[r2SCAN + SOC] Cs3AsO3S (P21/m): spin-orbit-induced spin splitting in the valence band = 0.00 meV, spin-splitting parameter α of the valence band = 0.00 eV Å, conduction band spin-splitting energy = 0.00 meV, linear spin-splitting coefficient of the conduction band = 0.00 eV Å
[r2SCAN + SOC] CrMg3H8 (P212121): spin-orbit-induced spin splitting in the valence band = 4 meV, conduction band spin-splitting energy = 3 meV
[r2SCAN + SOC] Ba2B6O9(OH)4 (P21): spin-orbit-induced spin splitting in the valence band = 0.00 meV, conduction band spin-splitting energy = 0.00 meV
[r2SCAN + SOC] OsY4Br4 (C2/c): spin-orbit-induced spin splitting in the valence band = 0.00 meV, spin-splitting parameter α of the valence band = 0.00 eV Å, conduction band spin-splitting energy = 0.00 meV, linear spin-splitting coefficient of the conduction band = 0.00 eV Å
[r2SCAN + SOC] C3H5N5O3Zn (Cc): spin-orbit-induced spin splitting in the valence band = 2 meV, conduction band spin-splitting energy = 0.00 meV
[r2SCAN + SOC] AgRbS (Cmcm): spin-orbit-induced spin splitting in the valence band = 0.00 meV, spin-splitting parameter α of the valence band = 0.00 eV Å, conduction band spin-splitting energy = 0.00 meV, linear spin-splitting coefficient of the conduction band = 0.00 eV Å
[r2SCAN + SOC] InLi2IO6 (R3): spin-orbit-induced spin splitting in the valence band = 0.00 meV, conduction band spin-splitting energy = 0.00 meV
[r2SCAN + SOC] C32H22Cd2N6O14 (P-1): spin-orbit-induced spin splitting in the valence band = 0.00 meV, spin-splitting parameter α of the valence band = 0.00 eV Å, conduction band spin-splitting energy = 0.00 meV, linear spin-splitting coefficient of the conduction band = 0.00 eV Å
[r2SCAN + SOC] BaPtF6 (R-3m): spin-orbit-induced spin splitting in the valence band = 0.00 meV, spin-splitting parameter α of the valence band = 0.00 eV Å, conduction band spin-splitting energy = 0.00 meV, linear spin-splitting coefficient of the conduction band = 0.00 eV Å
[r2SCAN + SOC] MgPb3Br8 (R-3m): spin-orbit-induced spin splitting in the valence band = 0.00 meV, spin-splitting parameter α of the valence band = 0.00 eV Å, conduction band spin-splitting energy = 0.00 meV, linear spin-splitting coefficient of the conduction band = 0.00 eV Å
[r2SCAN + SOC] C14H11Br2N (P21): spin-orbit-induced spin splitting in the valence band = 7 meV, conduction band spin-splitting energy = 0.00 meV
[r2SCAN + SOC] Au4Cs5Br (Immm): spin-orbit-induced spin splitting in the valence band = 0.00 meV, spin-splitting parameter α of the valence band = 0.00 eV Å, conduction band spin-splitting energy = 0.00 meV, linear spin-splitting coefficient of the conduction band = 0.00 eV Å
[r2SCAN + SOC] LiZrNiAl (F-43m): spin-orbit-induced spin splitting in the valence band = 100 meV, conduction band spin-splitting energy = 0.00 meV
[r2SCAN + SOC] SnSr2S4 (P21/m): spin-orbit-induced spin splitting in the valence band = 0.00 meV, spin-splitting parameter α of the valence band = 0.00 eV Å, conduction band spin-splitting energy = 0.00 meV, linear spin-splitting coefficient of the conduction band = 0.00 eV Å
[r2SCAN + SOC] LuY7O12 (I212121): spin-orbit-induced spin splitting in the valence band = 29 meV, conduction band spin-splitting energy = 0.00 meV
[r2SCAN + SOC] CsReBrCl3 (Ama2): spin-orbit-induced spin splitting in the valence band = 5 meV, spin-splitting parameter α of the valence band = 0.05 eV Å, conduction band spin-splitting energy = 0.00 meV
[r2SCAN + SOC] NH4GaF4 (ammonium tetrafluorogallate) (I4/mcm): spin-orbit-induced spin splitting in the valence band = 0.00 meV, spin-splitting parameter α of the valence band = 0.00 eV Å, conduction band spin-splitting energy = 0.00 meV, linear spin-splitting coefficient of the conduction band = 0.00 eV Å
[r2SCAN + SOC] KCsTe (P4/nmm): spin-orbit-induced spin splitting in the valence band = 0.00 meV, spin-splitting parameter α of the valence band = 0.00 eV Å, conduction band spin-splitting energy = 0.00 meV, linear spin-splitting coefficient of the conduction band = 0.00 eV Å
[r2SCAN + SOC] K2P2S6 (Immm): spin-orbit-induced spin splitting in the valence band = 0.00 meV, spin-splitting parameter α of the valence band = 0.00 eV Å, conduction band spin-splitting energy = 0.00 meV, linear spin-splitting coefficient of the conduction band = 0.00 eV Å
[r2SCAN + SOC] C16H4F10N4 (P-1): spin-orbit-induced spin splitting in the valence band = 0.00 meV, spin-splitting parameter α of the valence band = 0.00 eV Å, conduction band spin-splitting energy = 0.00 meV, linear spin-splitting coefficient of the conduction band = 0.00 eV Å
[r2SCAN + SOC] WMgYNaO6 (P21): spin-orbit-induced spin splitting in the valence band = 17 meV, spin-splitting parameter α of the valence band = 0.10 eV Å, conduction band spin-splitting energy = 27 meV, linear spin-splitting coefficient of the conduction band = 0.17 eV Å
[r2SCAN + SOC] BaTe2F10 (C2/c): spin-orbit-induced spin splitting in the valence band = 0.00 meV, spin-splitting parameter α of the valence band = 0.00 eV Å, conduction band spin-splitting energy = 0.00 meV, linear spin-splitting coefficient of the conduction band = 0.00 eV Å
[r2SCAN + SOC] AgCoS2 (P63/mmc): spin-orbit-induced spin splitting in the valence band = 0.00 meV, spin-splitting parameter α of the valence band = 0.00 eV Å, conduction band spin-splitting energy = 0.00 meV, linear spin-splitting coefficient of the conduction band = 0.00 eV Å
[r2SCAN + SOC] C2H15MgNO11S (P-1): spin-orbit-induced spin splitting in the valence band = 0.00 meV, spin-splitting parameter α of the valence band = 0.00 eV Å, conduction band spin-splitting energy = 0.00 meV, linear spin-splitting coefficient of the conduction band = 0.00 eV Å